Calculated properties

rev-vdW-DF2 gives the band of the Si-O stretch of OH bonded to Si (2 modes per cell) at the reacting site after the step Hf-O-H* + SiH(NMe2)3 → Hf-O-SiH(NMe2)2* + HNMe2 (earlier: HfCl4 binds at O-H and loses Cl as HCl, then H2O replaces the grafted group's Cl with OH, releasing HCl (three times)) on alpha-cristobalite SiO₂ (101) surface carrying 4.9 × 10¹⁴ single silanols/cm² (A_cell = 1.6 nm²) (remark: the product may have lower forms) a mean length of the stretching bonds of 1.627 Å. HSE06-D3(BJ)//r²SCAN+rVV10 with a CCSD(T) cluster correction predicts that the etch step (*N)SiF3 + COF2(g) → *N(COF) + SiF4(g) (COF2 breaking the last Si-N back bond; once the site has reacted with 2 HF) on F/NH-terminated β-Si₃N₄(0001) (6.0 F/nm², 6.0 NH/nm²) (1.50 nm² slab model) (remark: not checked against measurements; a better way to the gas may need less) has a desorption energy of the gaseous product of 0.32 eV. transition-state theory on r²SCAN+rVV10 predicts that one Br atom on free-standing monolayer 1H-WS₂ with two S vacancies, one in each face and as close as they can be (remark: not checked against measurements; bonds of the sheet break open; new bonds form within the sheet; an electronic state is unsure; the atom probably desorbs more easily than it passes; rough, by a factor of ten or more; no tunnelling) has a log10 of the rate of crossing the barrier through the sheet in s⁻¹ (from where it lands, 25 °C) of -67.8, a log10 of the prefactor for crossing the barrier through the sheet in s⁻¹ (from where it lands, 25 °C) of 12.4, a log10 of the rate of crossing the barrier through the sheet in s⁻¹ (from where it lands, 400 °C) of -23.1 and a log10 of the prefactor for crossing the barrier through the sheet in s⁻¹ (from where it lands, 400 °C) of 12.4. r²SCAN gives substitutional titanium on the boron site (TiB) in cubic BAs in F4̄3m (total spin moment of 0 μB in the +1 charge state and 1 μB in the 0 charge state, with a metastable structure in the +1 charge state) (remark: such barriers missed their lab check, and real ones can be far lower) a classical capture barrier from the configuration-coordinate curves (hole capture at charge 0) of 0.25 eV and a Marcus capture barrier (hole capture at charge 0) of 0.25 eV. HSE predicts that the niobium-tin pair (NbHf–SnHf) in monoclinic HfO₂ in P2₁/c (most stable geometry for each charge state) (remark: the supercell may bias an open shell's anisotropy; not checked against measurements) has a change in formation energy at a hydrostatic volume change of -1.5% (charge 0) of -23 meV, a change in formation energy at a hydrostatic volume change of +1.5% (charge 0) of 27 meV, a change in formation energy at -2% biaxial strain in the (001) plane (charge 0) of -169 meV, a change in formation energy at +2% biaxial strain in the (001) plane (charge 0) of 114 meV, a change in formation energy at -1% strain under uniaxial stress along [100] (charge 0) of -12 meV and a change in formation energy at +1% strain under uniaxial stress along [100] (charge 0) of 13 meV. r²SCAN gives missing O atom with 2 F atoms added, near the boundary of amorphous HfO₂ on amorphous In₃GaZn₂O₈ (a-In₃GaZn₂O₈ side of interface 1, d = 6.4 Å) (remark: one site in one model; a lower structure may be missing; not checked against measurements) a binding energy (positive if bound) relative to 2 separate atoms of interstitial F 5.4 Å into the amorphous In3GaZn2O8 (Fermi level at the VBM of amorphous In3GaZn2O8) of 1.62 eV. r²SCAN predicts that substitutional boron on the carbon site (BC) in 4H-SiC (polytype 4H, total charge Q = +1, local symmetry C_3v) (remark: may depend on the cell's size and k-points) has a mean distance from B to 4 Si neighbours (for the defect's B) of 1.970 Å and a net spin moment of 2 μB. HSE06 (relaxed in HSE06) predicts that hydrogen interstitial defect in a-In-W-O, In/W = 14/1 (site-averaged value) (remark: a learned potential made the glass; not checked against measurements; the RPA puts such levels lower in energy; single trapped electrons weren't searched, and may be lower in hybrids) has a transition level below conduction band (+1/-1, counting only the hydride at -1) of -1.12 eV. r²SCAN+rVV10 predicts that a C atom (bonded to 2 C and N) of intact adsorbed aniline on hydroxylated α-Al2O3(0001), with 5.1 terminal OH and 5.1 bridging OH per nm² (coverage 0.73 per nm²) (remark: at best metastable, as a reacted form is lower; a bond of the surface opens) has a bond length C-C of 1.39 Å, a bond length C-N of 1.45 Å and a height above the adsorbate-free surface's top heavy atom of 1.0 Å. r²SCAN molecular dynamics predicts that the recoil ejection of Zn from the surface of hydroxylated wurtzite ZnO(0001), with 5.6 bridging OH per nm² (kick along the outward normal to the Zn atom, which has 4 Zn-O bonds to the surface and lies 2.37 Å below the highest atom, 1.08 nm² cell at 0 K, one trajectory after a recoil of 12.24 eV, the departing fragment being the kicked atoms with any ligands that hung on them, less any that have broken away) has a greatest force pulling the departing fragment back of 5.83 eV/Å and a rise of the departing fragment at the greatest force of 0.94 Å. DD-PBE0 on HSE06 geometries gives the tin-hydrogen pair (Sn_Ge–Hᵢ) in zinc-blende SiGe (an ordered alloy, charge 0, spin 1/2, about C3v symmetry, nucleus: Ge with 4 Si at 2.40 Å, 4.04 Å from the atom with the most spin, mean of 3 alike) (remark: this charge is never the stable one; sensitive to the k-mesh; rough, as it's sensitive to the k-mesh; the isotropic part lacks core polarization) an isotropic ⁷³Ge hyperfine coupling a of -2.69 MHz and an axial ⁷³Ge hyperfine coupling b (A∥ = a + 2b) of -1.44 MHz. r²SCAN-D4/SMD//B3LYP-D4 gives the aqueous oxidation of the Si-B bond of SiH2(OH)-BH3⁻ (a cluster model of boron-doped silicon) by H2O2 with HCl (3 extra waters included explicitly, relative to the preassociated etchant at 1 M, single-step oxidation path) (remark: this method missed its lab check; another of the molecules may react from a side branch more easily; a lower path may exist) a Gibbs energy barrier at 25 °C (largest rise from the reactants or any minimum reached first, even off the path) of 69.7 kJ/mol and a log10 of the Eyring rate per bond in s⁻¹ (25 °C, 1 mol/L of preassociated etchant) of 0.6.